Calculated properties

crystal & case & theory & remark & quadrupole coupling C_Q of ¹⁷O [MHz] & field-gradient asymmetry η \\
\hline
amorphous Ga-Zn oxide (Ga:Zn = 1:2) & O atom (bonded to 1 Ga and 2 Zn; 3.90 Å from the defect) at an O vacancy (charge 0; the missing O was bonded to 2 Ga and 1 Zn; nearest metals Ga at 1.6 Å, Ga at 1.6 Å, Zn at 2.9 Å, Zn at 3.4 Å and Zn at 3.4 Å) & DFT (r2SCAN) & such values missed their lab check; a learned potential made the glass; includes a lasting rearrangement of the glass & 4.98 & 0.05 \\